DFT results

[r2SCAN, with faces that a learned potential relaxed and DFT didn't] La4Ni13Br in R-3m: formation energy of a 5 nm particle, from slabs that a learned potential relaxed and DFT didn't = -0.219 eV per atom
[r2SCAN+rVV10, with faces that a learned potential relaxed and DFT didn't] tetragonal BiInSn2 in I-42d, face: (0 0 1): formation energy of a 5 nm particle, from slabs that a learned potential relaxed and DFT didn't = 0.223 eV per atom
[r2SCAN, with faces that a learned potential relaxed and DFT didn't] trigonal BiHf6N2 in P-31m: formation energy of a 5 nm particle, from slabs that a learned potential relaxed and DFT didn't = -0.563 eV per atom
[r2SCAN, with faces that a learned potential relaxed and DFT didn't] orthorhombic C3Fe in Immm: formation energy of a 5 nm particle, from slabs that a learned potential relaxed and DFT didn't = 0.361 eV per atom
[r2SCAN+U+rVV10, with faces that a learned potential relaxed and DFT didn't] rhombohedral FeGaO3 in R-3: formation energy of a 5 nm particle, from slabs that a learned potential relaxed and DFT didn't = -1.793 eV per atom
[r2SCAN+rVV10, with faces that a learned potential relaxed and DFT didn't] tetragonal AgCu2SbSe4 in I-42m: formation energy of a 5 nm particle, from slabs that a learned potential relaxed and DFT didn't = -0.100 eV per atom
[r2SCAN, with faces that a learned potential relaxed and DFT didn't] tetragonal Ag2Ca2Nd in P4/mbm, face: (0 0 1): formation energy of a 5 nm particle, from slabs that a learned potential relaxed and DFT didn't = -0.036 eV per atom
[r2SCAN, with faces that a learned potential relaxed and DFT didn't] CsMg2RhSb3O11(OH) in P-1, face: (0 0 1): formation energy of a 5 nm particle, from slabs that a learned potential relaxed and DFT didn't = -1.694 eV per atom
[r2SCAN+rVV10, with faces that a learned potential relaxed and DFT didn't] tetragonal As2CsSc2 in I4/mmm, face: (0 0 1): formation energy of a 5 nm particle, from slabs that a learned potential relaxed and DFT didn't = -0.967 eV per atom
[r2SCAN+rVV10, with faces that a learned potential relaxed and DFT didn't] tetragonal GeO3Zn in P4/mbm: formation energy of a 5 nm particle, from slabs that a learned potential relaxed and DFT didn't = -1.581 eV per atom
[r2SCAN, with faces that a learned potential relaxed and DFT didn't] monoclinic BaMg2N6SrTa2 in P2/c: formation energy of a 5 nm particle, from slabs that a learned potential relaxed and DFT didn't = -1.170 eV per atom
[r2SCAN+rVV10, with faces that a learned potential relaxed and DFT didn't] tetragonal GeLa2Te in P42/mmc, face: (0 0 1): formation energy of a 5 nm particle, from slabs that a learned potential relaxed and DFT didn't = -1.271 eV per atom